Crystal  Case  Method  Remark  Absolute IR intensity A per cell (E-field perpendicular to the surface) [km/mol]
α-quartz SiO2(0001), bare and siloxane-reconstructed  band of the antisymmetric C-H stretch of CH3 bonded to Si (6 modes per cell) at the reacting site after the step SiMe3(NMe2) → SiMe3* + NMe2*, cell covering 1.4 square nanometres  DFT-PBEsol  not checked against measurements; the product may have lower forms  9.5